Computed values

Crystal	Space group	System	Functional	Onset of the high-absorption region (α ≥ 10/μm) [eV]	R at 589 nm [%]	Index of refraction n for 589 nm light	Extinction coefficient at 589 nm	Index of refraction n for 193 nm light	Extinction coefficient at 193 nm	experimental value
Lu2Ge2O5	P-3m1	-	r²SCAN	2.509	22.19	2.725	0.363	1.962	1.151	-
PbHg2Zn3Se6	Pmm2	-	Hartree-Fock	7.191	12.12	2.068	0.000	2.517	0.000	-
BaZrO3	I4/mcm	+4.5% shear strain between [100] and [001]	evGW@r²SCAN	6.010	12.39	2.087	0.000	2.736	0.336	-
In3AsS3	Cm	-	r²SCAN	2.575	23.69	2.869	0.261	1.827	1.965	-
β-AgAlO2	-	uniaxially strained by +1% along [010]	PBEsol	3.472	13.47	2.140	0.182	2.021	0.889	-
tetragonal Ti2SiGeO8	I-4m2	-	r²SCAN	3.491	17.82	2.461	0.000	1.786	1.438	-
rhombohedral H4GeNBr3	R3	-	r²SCAN+D3(BJ)	2.647	16.27	2.352	0.022	1.858	0.970	-
orthorhombic SiS2	Ibam	-1.5% (010) biaxial strain	HSE06+D3	5.261	11.70	2.039	0.000	2.893	0.372	-
hexagonal BiF3	P63/mmc	-	LDA	5.154	12.61	2.101	0.000	2.516	1.486	BiF3 (phase not stated): refractive index = 1.74 (at 589 nm)
BaZrF6	Fm-3m	-	HSE06	9.704	2.089	1.338	0.000	1.411	0.000	-
monoclinic Bi2Te3	P21/m	-	r²SCAN+D4	1.362	59.03	6.016	3.084	1.186	1.194	Bi2Te3 (R-3m): refractive index = 9.2
orthorhombic BiInO3	Pna21	+2.25% (100) biaxial strain	PBEsol	3.033	21.81	2.753	0.000	1.925	1.572	-